formula & space group & system & theory & strain-induced change in total energy [meV/atom] & ⟨σ_∥⟩ (tension positive) [GPa] \\
\hline
yttrium monoxide & F4̄3m, no. 216 & (110) biaxial strain, ε = -2% & CHGNet 0.3.0 (machine-learned potential) & 2.551 & -1.235 \\